Simulation summary

aqueous conversion of [In(H2O)6]³⁺ (octahedral, singlet) to [In(H2O)8]³⁺ (square antiprismatic, singlet), stoichiometry completed with H₂O(l) by ωB97M-V/SMD//B3LYP-D4 with no outer waters (remark: not checked against measurements) => Gibbs energy change under standard-state conditions at 25 °C 23.5 kJ mol⁻¹
reaction TaCp(CO)4(g) + 2 SiCl4(g) + 13/2 H2(g) → TaSi2(s) + 5/2 C2H4(g) + 4 CO(g) + 8 HCl(g) by ωB97M-V with measured sublimation enthalpies and rev-vdW-DF2's formation energy of the solid (remark: this method missed its lab check) => ΔH_rxn(298 K) 6.67 eV
Ru(cyclo-CCHCHCHCH)(CH3)(CO)2* → Ru(CH3)(CO)2* + cyclo-CCHCHCHCH* on Ru(0001) by RPBE//rev-vdW-DF2 (remark: this method puts whole depositions too far uphill) => surface reaction energy ΔE, each adsorbate in its own cell 0.72 eV
P-4m2 phase of Si3Ge with bismuth substituted for 6.25% of its germanium atoms (7.5×10²⁰ dopants per cm³), ordered alloy, neutral dopants in a periodic supercell, undoped r2SCAN lattice parameters, without SOC by TASK on r2SCAN geometries (remark: the same calculation in HSE06 missed its lab check) => calculated dopant-induced band-gap change ΔEg between host-derived band edges -0.226 eV
tetragonal Zr3Al2 [No. 136] by RPBE//rev-vdW-DF2 => enthalpy of formation at 298 K (harmonic approximation) -0.401 eV per atom
Mg and Hf co-doped wurtzite AlN (8.33% and 8.33% of cation sites, respectively), (0001) thin film under -1% biaxial strain, one quasirandom Al40Mg4Hf4N48 supercell, monodomain state by r2SCAN+rVV10 (remark: this method missed its lab check) => d33,f along the film normal 5.06 pm/V
β-Si3N4(0001) with 6.0 NH2 and 6.0 NH per nm², O atom (in C13H17HfO; bonded to C and Hf; accepting an H bond from N) of the adsorbed product of the step N-H* + Hf(MeCp)2Me(OMe) → N-Hf(MeCp)2(OMe)* + CH4, coverage 0.67 per nm² by r2SCAN ΔSCF on r2SCAN+rVV10 geometries (remark: not checked against measurements; the product may have lower forms) => core-level O 1s binding-energy shift (relative to O bonded to C and Hf in gaseous Hf(MeCp)2Me(OMe)) -0.85 eV, initial-state part of the O 1s shift (relative to O bonded to C and Hf in gaseous Hf(MeCp)2Me(OMe)) 0.05 eV, final-state (screening) part of the O 1s shift (relative to O bonded to C and Hf in gaseous Hf(MeCp)2Me(OMe)) -0.90 eV
orthorhombic Pt3Si, r²SCAN geometry, c < a < b setting by PBEsol + Boltzmann transport with a constant relaxation time (remark: the same calculation in r2SCAN missed its lab check on Hall coefficients for a constant mean free path; a component's sign depends on the scattering that is assumed) => normal Hall coefficient at 295 K (low field along a, negative for n-type conduction) 9.40 ×10⁻¹⁰ m³/C, initial slope dρ_H/dB of the ordinary Hall resistivity for B ∥ b at 295 K (negative if electron-like) 2.58 ×10⁻¹⁰ m³/C, ordinary weak-field Hall coefficient at 295 K with the field along the c axis (negative for electron-like carriers) 11.0 ×10⁻¹⁰ m³/C, directionally averaged low-field Hall coefficient R0 at T = 295 K 7.66 ×10⁻¹⁰ m³/C
gas-phase dissociative ionization e⁻ + thiophene → C4H3S⁺ (SMILES [c]1ccsc1) + H + 2 e⁻ by ωB97M-V//ωB97X-D3(BJ) (remark: not checked against measurements; a ground state's spin is unsure) => thermochemical reaction threshold ΔE(0 K) 13.53 eV
alpha-quartz SiO2 [P3221], Se on O's site, in its lowest form at each charge by DFT-r2SCAN (remark: not checked against measurements) => (+/0) donor level above the valence band 1.30 eV, pressure derivative of the (+1/0) level position above the valence-band maximum 63 meV/GPa, shift per unit pressure of the (+1/0) trap depth measured from the conduction band edge, EC − ET 30 meV/GPa
additional iridium atom in the amorphous Ru50Zr50 matrix, largest interstitial voids as initial sites, relaxed, arithmetic mean over sites by DFT-r2SCAN (remark: a learned potential made the glass) => Ir Bader charge in the transition state for the lowest-barrier migration hop -1.72 e, V_Bader(Ir) at the lowest-barrier saddle point 23.9 Å3, local moment on the Ir atom at the top of the lowest migration barrier 0.0 μ_B, nearest-neighbor distance of Ir at the saddle point of the lowest-barrier hop 2.55 angstrom
gas-phase reaction InCl2(OEt) → InCl(OEt) + Cl by PBE0-D3(BJ) => d_reactant(In-Cl), leaving ligand 2.312 angstrom, total WMBO to the leaving ligand 0.89, relaxed bond force constant k_relaxed for the bond that dissociates 213 N/m, Q_Bader(L), L = leaving ligand, reactant geometry -0.57 e, De (frozen fragment geometries) 368 kJ mol⁻¹